Computed values

## TaWGe2Si2, (100) thin film, about 8 Å thick (on the ordered crystal's own axes), with Pt for the outermost Ge
r2SCAN+SOC results
density of states within about 0.2 eV of the Fermi level: 0.612 states/eV per atom

## SnSb, (100) thin film, about 15 Å thick
WC results
remark: doubtful: the average over energy may be far from the value at the Fermi level itself, and can even change the other way
density of states within about 0.2 eV of the Fermi level: 0.500 states/eV per atom

## (100)-oriented monoclinic Hf5TiC6 surface [No. 12], 4.8 Å film
PBE results
density of states within about 0.2 eV of the Fermi level: 0.448 states/eV per atom

## trigonal Si2CGe [No. 156]
optB88-vdW results
density of states within about 0.2 eV of the Fermi level: 0.137 states/eV per atom

## (110)-oriented cubic LiCd surface [No. 227], 9.2 Å film
LDA results
density of states within about 0.2 eV of the Fermi level: 0.330 states/eV per atom

## (010)-oriented orthorhombic HfZrTiN3 surface [No. 44], 8.9 Å film
r²SCAN results
density of states within about 0.2 eV of the Fermi level: 0.445 states/eV per atom

## (11-20)-oriented rhombohedral Li5TlIn surface [No. 160], 4.6 Å film
r²SCAN results
remark: doubtful
density of states within about 0.2 eV of the Fermi level: 0.453 states/eV per atom

## (110)-oriented B2 CoFe surface [No. 221], 9.9 Å film
PBE results
density of states within about 0.2 eV of the Fermi level: 0.644 states/eV per atom
spin polarisation near the Fermi level: -56.91 %
largest spin moment on one atom: 2.826 μB

## (0001)-oriented rhombohedral W3Re surface [No. 166], 3.6 Å film
PBEsol results
density of states within about 0.2 eV of the Fermi level: 1.236 states/eV per atom

## alpha-TiCl3 [No. 148]
r2SCAN+D3(BJ) results
remark: doubtful: the run may have ended in a false, metastable or unconverged electronic or spin state
density of states within about 0.2 eV of the Fermi level: 0.710 states/eV per atom
spin polarisation near the Fermi level: 100 %

## trigonal VS2 [No. 164], atomically thin sheet, 4 layers
PBE+D3(BJ) results
density of states within about 0.2 eV of the Fermi level: 0.685 states/eV per atom

## B2 IrAl [Pm-3m], (110) surface, 8.5 Å film
PBEsol results
density of states within about 0.2 eV of the Fermi level: 0.415 states/eV per atom

## (001)-oriented orthorhombic ZrTa2C3 surface [No. 71], 4.8 Å film
r²SCAN results
density of states within about 0.2 eV of the Fermi level: 0.598 states/eV per atom

## (100)-oriented tetragonal Ti4CN surface [No. 119], 4.2 Å film
PBEsol results
density of states within about 0.2 eV of the Fermi level: 0.803 states/eV per atom

## monoclinic FeCoB2 [No. 11]
r²SCAN results
density of states within about 0.2 eV of the Fermi level: 0.471 states/eV per atom
spin polarisation near the Fermi level: -54.03 %
largest spin moment on one atom: 1.632 μB

## (001)-oriented tetragonal NbH surface [No. 139], 9.8 Å film
PBE results
density of states within about 0.2 eV of the Fermi level: 0.952 states/eV per atom

## (10-10)-oriented hexagonal CsTaTe3 surface [No. 194], 13.8 Å film
PBEsol results
density of states within about 0.2 eV of the Fermi level: 0.382 states/eV per atom

## (100)-oriented orthorhombic PtNiGe2 surface [No. 31], 3.6 Å film
PBE results
density of states within about 0.2 eV of the Fermi level: 0.425 states/eV per atom

## (10-10)-oriented hexagonal LaNiZn surface [No. 189], 6.2 Å film
PBEsol results
density of states within about 0.2 eV of the Fermi level: 0.901 states/eV per atom

## (010)-oriented MnP-type PdSi surface [No. 62], 13.8 Å film
PBEsol results
density of states within about 0.2 eV of the Fermi level: 0.341 states/eV per atom

## (111)-oriented cubic YSn3 surface [No. 221], 10.6 Å film
RPBE results
remark: doubtful
density of states within about 0.2 eV of the Fermi level: 0.583 states/eV per atom

## (100)-oriented orthorhombic Nb2CN surface [No. 44], 4.5 Å film
PBE results
density of states within about 0.2 eV of the Fermi level: 0.752 states/eV per atom

## (10-10)-oriented rhombohedral AlCu surface [No. 166], 6.3 Å film
PBE+rVV10L results
density of states within about 0.2 eV of the Fermi level: 0.327 states/eV per atom

## (110)-oriented tetragonal Co2FeAl surface [No. 123], 6.1 Å film
PBEsol results
density of states within about 0.2 eV of the Fermi level: 0.796 states/eV per atom
spin polarisation near the Fermi level: -46.76 %
largest spin moment on one atom: 2.918 μB